[HSE] Pd2Zn5, (100) film, about 13 Å thick: calculated bandgap = 0.00 eV
[r²SCAN] zinc monoselenide (No. 225): cell length a = 5.316 Å, theoretical density = 6.382 g/cm3, average nearest-neighbor distance = 2.658 Å, mean nearest-neighbour (NN) distance of zinc for a coordination number of 6 = 2.658 Å; vs experiment: ZnSe (F-43m): density 5.26 g/cm³ (theoretical density)
[HSE] TlCrOsO6 (No. 149), (11-20)-oriented surface, t_film = 10.2 Å: calculated bandgap = 0.51 eV
[rVV10] CdHg4Te5 (I-4), As substituting for Te (next to 4 Hg), 1 in 15 (remark: doubtful: it includes the strain energy of another functional's geometry): substitution energy = 0.93 eV
[GGA-PBEsol] Y2HfZrN4 (No. 10), neutral Y-on-Hf antisite defect, 32-atom supercell, referenced to the pure elements: formation enthalpy = 0.30 eV
[r²SCAN] Hf2Zr3Se7Te3 (Cm), sheet, 2 layers: valence band maximum below the vacuum level = 5.13 eV
[r²SCAN] TaMnPt2 (I4/mmm): DOS near E_F (about ±0.4 eV) = 0.549 states/eV per atom, DOS spin polarization near E_F = -43.24 %, max. atomic spin moment m_s = 3.551 μB
[TPSS] caesium lead triiodide (No. 63), (110)-oriented surface, t_film = 9.0 Å: CBM depth below vacuum = 2.92 eV
[r²SCAN] Nb4GaGe (No. 124), (101)-oriented surface, t_film = 8.0 Å: calculated bandgap = 0.00 eV
[PET-OMat-S (machine-learned potential)] ZrVMoGa4 (No. 119): bulk modulus K = 137 GPa
[HSE] PbAl2TiO6 (C2/c), (001) surface, 8.3 Å film: calculated bandgap = 3.59 eV
[GGA-PBEsol] Co3Ni (No. 166), (11-20)-oriented surface, t_film = 6.1 Å: net spin moment = 1.49 μB per atom